Calculated properties

[scalar-relativistic Hartree-Fock] isolated neutral F–Na atom pair, lowest state identified, atoms colliding head-on, vs. initial relative kinetic energy (remark: not checked against measurements): r_min at 1 eV = 1.413 Å, r_min at 3 eV = 1.346 Å, r_min at 10 eV = 1.203 Å, r_min at 30 eV = 0.989 Å, r_min at 100 eV = 0.676 Å, r_min at 300 eV = 0.4791 Å
[scalar-relativistic Hartree-Fock] isolated neutral Ni–Sr atom pair, lowest state identified, atoms colliding head-on, vs. initial relative kinetic energy (remark: not checked against measurements): r_min at 10 eV = 1.633 Å, r_min at 30 eV = 1.297 Å, r_min at 100 eV = 1.019 Å, r_min at 300 eV = 0.803 Å, r_min at 1000 eV = 0.593 Å, r_min at 3000 eV = 0.4124 Å
[scalar-relativistic CCSD(T)] isolated neutral Mg–Ta atom pair, lowest state identified, atoms colliding head-on, vs. initial relative kinetic energy (remark: not checked against measurements; lacks spin-orbit coupling, which matters here): r_min at 3 eV = 2.000 Å, r_min at 10 eV = 1.642 Å, r_min at 30 eV = 1.320 Å, r_min at 100 eV = 1.019 Å
[scalar-relativistic ωB97M-V] isolated neutral B–I atom pair, lowest state identified, atoms colliding head-on, vs. initial relative kinetic energy (remark: not checked against measurements): r_min at 1000 eV = 0.4107 Å, r_min at 3000 eV = 0.2577 Å
[scalar-relativistic PBE0] isolated neutral Zr–Mo atom pair, lowest state identified, atoms colliding head-on, vs. initial relative kinetic energy (remark: not checked against measurements): r_min at 1000 eV = 0.661 Å, r_min at 3000 eV = 0.4702 Å
[scalar-relativistic MP2] isolated neutral Ir–Pt atom pair, lowest state identified, atoms colliding head-on, vs. initial relative kinetic energy (remark: not checked against measurements; lacks spin-orbit coupling, which matters here): r_min at 30 eV = 1.468 Å, r_min at 100 eV = 1.236 Å, r_min at 300 eV = 1.012 Å
[scalar-relativistic r2SCAN] an isolated pair of neutral Na and Cu atoms, lowest electronic state found, head-on collision, by centre-of-mass energy (remark: not checked against measurements): r_min at 1000 eV = 0.4261 Å, r_min at 3000 eV = 0.2813 Å
[scalar-relativistic Hartree-Fock] isolated neutral Al–Bi atom pair, lowest state identified, atoms colliding head-on, vs. initial relative kinetic energy (remark: not checked against measurements; lacks spin-orbit coupling, which matters here): r_min at 1 eV = 2.181 Å, r_min at 3 eV = 1.992 Å, r_min at 10 eV = 1.694 Å, r_min at 30 eV = 1.390 Å, r_min at 100 eV = 1.079 Å
[scalar-relativistic Hartree-Fock] an isolated pair of neutral Ni and Hf atoms, lowest electronic state found, head-on collision, by centre-of-mass energy (remark: not checked against measurements): r_min at 300 eV = 0.846 Å, r_min at 1000 eV = 0.641 Å, r_min at 3000 eV = 0.467 Å
[scalar-relativistic CCSD(T)] isolated neutral S–Sr atom pair, lowest state identified, atoms colliding head-on, vs. initial relative kinetic energy (remark: not checked against measurements): r_min at 1 eV = 1.895 Å, r_min at 3 eV = 1.811 Å, r_min at 10 eV = 1.624 Å, r_min at 30 eV = 1.350 Å, r_min at 100 eV = 1.055 Å, r_min at 300 eV = 0.782 Å
[scalar-relativistic LDA] isolated neutral Cd–Hg atom pair, lowest state identified, atoms colliding head-on, vs. initial relative kinetic energy (remark: not checked against measurements): r_min at 1 eV = 2.285 Å, r_min at 3 eV = 2.080 Å, r_min at 10 eV = 1.818 Å, r_min at 30 eV = 1.565 Å, r_min at 100 eV = 1.276 Å, r_min at 300 eV = 1.014 Å
[scalar-relativistic Hartree-Fock] isolated neutral Zn–Cd atom pair, lowest state identified, atoms colliding head-on, vs. initial relative kinetic energy (remark: not checked against measurements): r_min at 1 eV = 2.480 Å, r_min at 3 eV = 2.069 Å, r_min at 10 eV = 1.690 Å, r_min at 30 eV = 1.396 Å, r_min at 100 eV = 1.118 Å, r_min at 300 eV = 0.867 Å
[scalar-relativistic r2SCAN] an isolated pair of neutral Sb and Au atoms, lowest electronic state found, head-on collision, by centre-of-mass energy (remark: not checked against measurements): r_min at 1000 eV = 0.766 Å, r_min at 3000 eV = 0.564 Å
[scalar-relativistic ωB97M-V] an isolated pair of neutral Ar and In atoms, lowest electronic state found, head-on collision, by centre-of-mass energy (remark: not checked against measurements): r_min at 1 eV = 2.402 Å, r_min at 3 eV = 2.077 Å, r_min at 10 eV = 1.727 Å, r_min at 30 eV = 1.422 Å, r_min at 100 eV = 1.091 Å, r_min at 300 eV = 0.825 Å
[scalar-relativistic LDA] isolated neutral Rb–In atom pair, lowest state identified, atoms colliding head-on, vs. initial relative kinetic energy (remark: not checked against measurements): r_min at 1000 eV = 0.681 Å, r_min at 3000 eV = 0.479 Å
[scalar-relativistic PBE0] isolated neutral Se–Sb atom pair, lowest state identified, atoms colliding head-on, vs. initial relative kinetic energy (remark: not checked against measurements): r_min at 1 eV = 1.874 Å, r_min at 3 eV = 1.806 Å, r_min at 10 eV = 1.654 Å, r_min at 30 eV = 1.442 Å, r_min at 100 eV = 1.159 Å, r_min at 300 eV = 0.913 Å
[scalar-relativistic PBE0] an isolated pair of neutral W and Os atoms, lowest electronic state found, head-on collision, by centre-of-mass energy (remark: not checked against measurements): r_min at 300 eV = 0.984 Å, r_min at 1000 eV = 0.761 Å, r_min at 3000 eV = 0.580 Å
[scalar-relativistic Hartree-Fock] isolated neutral Ba–Pt atom pair, lowest state identified, atoms colliding head-on, vs. initial relative kinetic energy (remark: not checked against measurements; lacks spin-orbit coupling, which matters here): r_min at 1 eV = 2.057 Å, r_min at 3 eV = 1.954 Å, r_min at 10 eV = 1.754 Å, r_min at 30 eV = 1.534 Å, r_min at 100 eV = 1.271 Å
[scalar-relativistic MP2] isolated neutral Rb–Tc atom pair, lowest state identified, atoms colliding head-on, vs. initial relative kinetic energy (remark: not checked against measurements; less sure, as one determinant describes the pair poorly): r_min at 1 eV = 2.338 Å
[scalar-relativistic PBE0] isolated neutral H–Al atom pair, lowest state identified, atoms colliding head-on, vs. initial relative kinetic energy (remark: not checked against measurements): r_min at 1000 eV = 0.1048 Å
[scalar-relativistic ωB97M-V] isolated neutral Li–Tl atom pair, lowest state identified, atoms colliding head-on, vs. initial relative kinetic energy (remark: not checked against measurements; lacks spin-orbit coupling, which matters here): r_min at 1 eV = 1.929 Å, r_min at 3 eV = 1.674 Å, r_min at 10 eV = 1.358 Å, r_min at 30 eV = 1.072 Å, r_min at 100 eV = 0.790 Å
[scalar-relativistic CCSD(T)] isolated neutral Ga–Tl atom pair, lowest state identified, atoms colliding head-on, vs. initial relative kinetic energy (remark: not checked against measurements; lacks spin-orbit coupling, which matters here): r_min at 1 eV = 2.043 Å, r_min at 3 eV = 1.899 Å, r_min at 10 eV = 1.672 Å, r_min at 30 eV = 1.431 Å, r_min at 100 eV = 1.163 Å
[scalar-relativistic r2SCAN] an isolated pair of neutral V and Br atoms, lowest electronic state found, head-on collision, by centre-of-mass energy (remark: not checked against measurements): r_min at 300 eV = 0.795 Å, r_min at 1000 eV = 0.550 Å, r_min at 3000 eV = 0.3841 Å
[scalar-relativistic MP2] isolated neutral Ne–Cs atom pair, lowest state identified, atoms colliding head-on, vs. initial relative kinetic energy (remark: not checked against measurements): r_min at 1000 eV = 0.511 Å
[scalar-relativistic r2SCAN] an isolated pair of neutral Ca and Mo atoms, lowest electronic state found, head-on collision, by centre-of-mass energy (remark: not checked against measurements): r_min at 1000 eV = 0.571 Å, r_min at 3000 eV = 0.3907 Å
[scalar-relativistic MP2] isolated neutral S–Cd atom pair, lowest state identified, atoms colliding head-on, vs. initial relative kinetic energy (remark: not checked against measurements): r_min at 1000 eV = 0.562 Å, r_min at 3000 eV = 0.3821 Å
[scalar-relativistic PBE0] isolated neutral O–P atom pair, lowest state identified, atoms colliding head-on, vs. initial relative kinetic energy (remark: not checked against measurements): r_min at 1000 eV = 0.3242 Å, r_min at 3000 eV = 0.1939 Å
[scalar-relativistic PBE0] an isolated pair of neutral Ca and Ti atoms, lowest electronic state found, head-on collision, by centre-of-mass energy (remark: not checked against measurements): r_min at 1000 eV = 0.4822 Å, r_min at 3000 eV = 0.3205 Å
[scalar-relativistic ωB97M-V] an isolated pair of neutral B and Cu atoms, lowest electronic state found, head-on collision, by centre-of-mass energy (remark: not checked against measurements): r_min at 1000 eV = 0.3219 Å, r_min at 3000 eV = 0.1982 Å
[scalar-relativistic ωB97M-V] isolated neutral Y–Sn atom pair, lowest state identified, atoms colliding head-on, vs. initial relative kinetic energy (remark: not checked against measurements): r_min at 1000 eV = 0.696 Å, r_min at 3000 eV = 0.490 Å
[scalar-relativistic LDA] isolated neutral Zn–Y atom pair, lowest state identified, atoms colliding head-on, vs. initial relative kinetic energy (remark: not checked against measurements): r_min at 1 eV = 2.120 Å, r_min at 3 eV = 1.914 Å, r_min at 10 eV = 1.621 Å, r_min at 30 eV = 1.342 Å, r_min at 100 eV = 1.054 Å, r_min at 300 eV = 0.817 Å
[scalar-relativistic Hartree-Fock] isolated neutral Se–Sr atom pair, lowest state identified, atoms colliding head-on, vs. initial relative kinetic energy (remark: not checked against measurements): r_min at 1 eV = 2.132 Å, r_min at 3 eV = 2.010 Å, r_min at 10 eV = 1.773 Å, r_min at 30 eV = 1.472 Å, r_min at 100 eV = 1.144 Å, r_min at 300 eV = 0.864 Å